First-principles data

| formula | symmetry | system | method | remark | result |
|---|---|---|---|---|---|
| MoRuSi4C6 | P3m1, No. 156 | - | HISS | - | computed band gap 0.00 eV |
| TaW2Cr | Imm2 | - | HSE06 hybrid DFT | - | computed band gap 0.00 eV |
| SnPt5 | C2/m, No. 12 | - | MS1 | - | computed band gap 0.00 eV |
| AlHf2Si2 | Immm, No. 71 | - | SG4 | - | density of states within about 0.2 eV of the Fermi level 0.403 states/eV per atom; shear modulus (Hill average) 88.34 GPa; Young's modulus (Hill average) 221.5 GPa; Poisson's ratio (Hill average) 0.254; longitudinal speed of sound in a polycrystal 5.482 km/s; transverse speed of sound in a polycrystal 3.149 km/s |
| ZnSr2BaSi2O8 | P-3m1, No. 164 | under biaxial strain of -0.75% in the (11-20) plane | r2SCAN meta-GGA | - | lattice constant a 5.484 Å; lattice constant c 6.977 Å; density 5.104 g/cm³; mean distance to the nearest neighbour 1.844 Å; shortest distance from O to its first shell of neighbours 1.597 Å; longest distance from O to its first shell of neighbours 1.642 Å |
| Y5N4 | R-3m, No. 166 | - | r²SCAN+D3(BJ)-ATM | - | formation energy -1.80 eV/atom |
| Ti2CCl2 MXene | - | - | rVV10 | - | density of states within about 0.2 eV of the Fermi level 0.336 states/eV per atom |
| Ba3B2Sn3O12 | P-62m | on the lattice of Ba3B2Ti3O12 | r2SCAN meta-GGA | - | static dielectric constant 12.1 |
| AlInWO6 | P312 | - | DFT-LDA | - | formation energy -2.54 eV/atom |
| Ta3HfC2As2 | P3m1, No. 156 | - | MACE-MPA-0 (machine-learned potential) | - | shear modulus (Hill average) 105.0 GPa; Young's modulus (Hill average) 272.5 GPa; elastic constant C11 346.1 GPa; elastic constant C12 146.1 GPa; elastic constant C13 174.2 GPa; elastic constant C33 338.3 GPa |
| CsBrF2 | R-3m, No. 166 | - | r²SCAN+D3(BJ) | - | volume 23.0 Å³/atom |
| Al3BP3As | Pmm2, No. 25 | - | DFT-LDA | doubtful: it includes the strain energy of another functional's geometry | formation energy -0.36 eV/atom |